Task: estimate the HSE06 (partly with r2SCAN force constants) + T-matrix and Boltzmann transport result for a F_C center in 3C-SiC (q = +2, 1 unpaired spin, without phonon-carrier scattering) (remark: the same calculation in r2SCAN missed its lab check on dopants that give free carriers; the defect's scattering is probably a little low; leaves out scattering by the defect's spin or reorientation; may not be converged in the phonon mesh; from a small supercell, whose images affect the defect strongly; rough, as an atom is too loosely held to be harmonic).
Answer: defect density required to reduce the lattice thermal conductivity by 10% at room temperature 3e+18 cm⁻³ and defect density required to reduce the lattice thermal conductivity by 50% at room temperature 4.2e+19 cm⁻³

Q: What does HSE06 (partly with r2SCAN force constants) + T-matrix and Boltzmann transport give for a vanadium-on-aluminum substitution in α-Al2O3 (zero charge, 2 unpaired e⁻, directional avg.) (remark: the same calculation in r2SCAN missed its lab check; leaves out scattering by the defect's spin or reorientation)?
A: The defect density required to reduce the lattice thermal conductivity by 10% at room temperature is 1.4e+20 cm⁻³.

Q: What does r2SCAN + T-matrix and Boltzmann transport give for a Na_Ga center in wurtzite GaN (P6_3mc) (defects with charge +1 and 3 unpaired electrons, no phonon scattering by free carriers, mean over crystal directions) (remark: this method missed its lab check on dopants that give free carriers; the defect's scattering is probably a little low; leaves out scattering by the defect's spin or reorientation; the change in the bonds probably reaches beyond the atoms calculated; sensitive to a small gap between the defect's levels)?
A: The defect density required to reduce the lattice thermal conductivity by 10% at room temperature is 3.7e+18 cm⁻³ and the defect density required to reduce the lattice thermal conductivity by 50% at room temperature is 4.5e+19 cm⁻³.

Q: What does HSE06 (partly with r2SCAN force constants) + T-matrix and Boltzmann transport give for an Ir_In center in ZnInGaO4 (R3m) (charge-neutral defect, ordered configuration, averaged over crystal directions) (remark: the same calculation in r2SCAN missed its lab check; the real, disordered material conducts heat much less well)?
A: The defect density required to reduce the lattice thermal conductivity by 10% at room temperature is 2.3e+20 cm⁻³.

Task: estimate the PBEsol (partly with r2SCAN force constants) + T-matrix and Boltzmann transport result for O on Sb's site in AlSb (F-43m) (charge +1, O relaxed off the site, no free-carrier scattering) (remark: the same calculation in r2SCAN missed its lab check on dopants that give free carriers; the defect's scattering is probably a little low).
Answer: defect density required to reduce the lattice thermal conductivity by 10% at room temperature 1.5e+18 cm⁻³ and defect density required to reduce the lattice thermal conductivity by 50% at room temperature 2.2e+19 cm⁻³